Calculated properties

ordered HfSe₁.₇₅Te₀.₂₅ [No. 8] was studied in DFT (PBEsol), where its formation energy per atom equals -1.26 eV/atom.

barium iron tantalate (Ba₂FeTaO₆) [No. 123] was studied in DFT (PBE) (remark: not the ground state), where its formation energy per atom equals -2.53 eV/atom.

MgZn₂SeTe₂ [No. 156] was studied in PET-MAD-S 1.6 (machine-learned potential), where its formation energy per atom equals -0.81 eV/atom.

HfZr₂NbO₈ [No. 115] was studied in SevenNet-0 (machine-learned potential), where its formation energy per atom equals -3.12 eV/atom.

zinc metastannate (ZnSnO₃) [No. 161] was studied in SCAN (remark: doubtful: it includes the strain energy of another functional's geometry), where its formation energy per atom equals -1.74 eV/atom.

Within DFT (PBE), Li₂MgPb [No. 194] is found to have a formation energy per atom of -0.24 eV/atom.

Within MS2, Sr₂ZrRuO₆ [No. 12] (remark: doubtful: it includes the strain energy of another functional's geometry) is found to have a formation energy per atom of -2.75 eV/atom.

titanium phosphide (TiP) [No. 225] was studied in MACE-MPA-0 (machine-learned potential), where its formation energy per atom equals -1.14 eV/atom. In the lab, TiP (hexagonal, P63/mmc) shows a formation enthalpy of -283 kJ/mol (298 K).